r2SCAN meta-GGA run on K3Na3Cd3SnPb2S12 in C2, #5 finished: volume per atom = 27.2 Å³/atom
r2SCAN meta-GGA run on Hf2Fe3Pt in P6_3/mmc, #194, Ru at the Fe position (Ru_Fe), 1 in 18 (remark: doubtful) finished: density of states N(E) averaged over approximately EF ± 0.4 eV = 0.827 states/eV per atom, electron spin polarization in an energy window around EF = -8.70 %, total spin magnetic moment of the cell = 13.75 Bohr magnetons, maximum local spin moment = 2.576 Bohr magnetons
DFT (PBEsol) run on orthorhombic ZnSiN2, Sb at the N position (Sb_N) (site 2 of 2), 1 in 16 finished: substitution energy E_sub = 6.74 eV
r2SCAN meta-GGA run on La2Au3GaAl4 in P-4m2, #115, neutral La-site vacancy (V_La), 30-atom cell finished: density of states N(E) averaged over approximately EF ± 0.4 eV = 0.435 states/eV per atom